zinc-blende MgSe, +3% biaxial strain parallel to (110), zero out-of-plane strain
functional: r²SCAN
strain-induced change in total energy: 16.01 meV per atom
⟨σ∥⟩ (tension positive): 3.114 GPa

CrGa2Se4 (chromium gallium selenide) (space group P-3m1), fixed CrGa2S4 cell
functional: TM
net magnetization: 0.49 Bohr magnetons per atom

Bi3AsTe6 (space group R3m)
functional: rev-vdW-DF2
remark: doubtful: the gap is so narrow that the bands may be inverted
electron effective mass: 0.11 m₀

Mo2Ag2Cu (space group I4mm), +1.6% uniaxial strain along [001]
functional: MACE-MPA-0 (machine-learned potential)
strain-induced change in total energy: 1.381 meV per atom
σ (uniaxial, tension positive): 1.778 GPa

CsLiTeBrCl5 (space group P1)
functional: GGA-PBEsol
bulk elastic modulus: 12 GPa

Hf4PtZn intermetallic (space group Cmmm)
functional: r²SCAN
remark: without LO-TO splitting
highest Γ-point phonon frequency: 178 1/cm

SrAl4S7 (strontium aluminum sulfide) (space group C2/c), uniaxial strain ∥ [010]: +2%
functional: GGA-PBEsol
computed electronic band gap: 2.65 eV

β-cristobalite SiO2 (space group I-42d), uniaxial strain ∥ [100]: +2%
functional: RS-DDH
computed electronic band gap: 10.12 eV
experiment: unstrained SiO2 (quartz, P3121): band gap = 9.0 eV (approximate)